Computed values

[EAM (force field)] orthorhombic Ag2CuAl2 (space group Imm2, #44) (remark: doubtful: it relaxed to a cell whose proportions differ from the given one's by over 8%; without LO-TO splitting): highest zone-center phonon = 270 cm-1
[PET-OMat-S (machine-learned potential)] Au2In (space group I4/mcm) (remark: without LO-TO splitting): highest zone-center phonon = 153 cm-1
[MACE-MPA-0 (machine-learned potential)] tetragonal BaPdGeSi2 (space group I4mm, #107) (remark: without LO-TO splitting): highest zone-center phonon = 279 cm-1
[PBEsol] orthorhombic Sr2Ga3 (space group Cmcm, #63) (remark: without LO-TO splitting): highest zone-center phonon = 222 cm-1
[PBEsol] TiMnGaC (space group P63mc) (remark: without LO-TO splitting): highest zone-center phonon = 704 cm-1
[MACE-MPA-0 (machine-learned potential)] orthorhombic Ir6CoGa5 (space group Immm, #71) (remark: without LO-TO splitting): highest zone-center phonon = 217 cm-1
[PBEsol] orthorhombic TiNbO4 (space group Pmma, #51) (remark: doubtful; without LO-TO splitting): highest zone-center phonon = 773 cm-1
[PBEsol] PtAgCu2 (space group P4/mmm) (remark: without LO-TO splitting): highest zone-center phonon = 229 cm-1
[PBEsol] Sc3AuGa2 (space group P4/mmm) (remark: without LO-TO splitting): highest zone-center phonon = 238 cm-1
[PET-OMAD-S (machine-learned potential)] TiV2WN2 (space group Imm2) (remark: without LO-TO splitting): highest zone-center phonon = 674 cm-1
[PET-OMat-S (machine-learned potential)] MgCuAs (space group P3m1) (remark: without LO-TO splitting): highest zone-center phonon = 324 cm-1
[Stillinger-Weber (force field)] trigonal CdHgSSe (space group P3m1, #156) (remark: without LO-TO splitting): highest zone-center phonon = 357 cm-1
[MACE-MPA-0 (machine-learned potential)] tetragonal Mg2PtSn (space group P4/mmm, #123) (remark: without LO-TO splitting): highest zone-center phonon = 243 cm-1
[MACE-MPA-0 (machine-learned potential)] monoclinic Mn2Ni4Zn3 (space group C2/m, #12) (remark: without LO-TO splitting): highest zone-center phonon = 239 cm-1
[PET-OMat-S (machine-learned potential)] monoclinic K2PbSSe (space group P2_1/m, #11) (remark: without LO-TO splitting): highest zone-center phonon = 275 cm-1
[MACE-MPA-0 (machine-learned potential)] hexagonal Ti3Ru2Sn3 (space group P-62m, #189) (remark: without LO-TO splitting): highest zone-center phonon = 217 cm-1
[SevenNet-0+D3(BJ) (machine-learned potential)] Bi4Sb2SeTe8 (space group Cm) (remark: without LO-TO splitting): highest zone-center phonon = 159 cm-1
[PBEsol] Y3ScIr4 (space group P4/mmm) (remark: without LO-TO splitting): highest zone-center phonon = 294 cm-1
[PBEsol] tetragonal W5As4 (space group I4/m, #87) (remark: without LO-TO splitting): highest zone-center phonon = 311 cm-1
[PBEsol] tetragonal VMo4Ge3 (space group I4/mcm, #140) (remark: without LO-TO splitting): highest zone-center phonon = 351 cm-1
[MACE-MPA-0 (machine-learned potential)] cubic TiVCrMn (space group F-43m, #216) (remark: without LO-TO splitting): highest zone-center phonon = 254 cm-1
[PBEsol] tetragonal ordered CoIn0.2Al0.8 (space group P4/mmm, #123) (remark: without LO-TO splitting): highest zone-center phonon = 416 cm-1
[SevenNet-0+D3(BJ) (machine-learned potential)] Bi3InSb2Te9 (space group Cm) (remark: without LO-TO splitting): highest zone-center phonon = 152 cm-1
[PET-OMat-S (machine-learned potential)] hexagonal Ga3Bi (space group P6_3/mmc, #194) (remark: without LO-TO splitting): highest zone-center phonon = 121 cm-1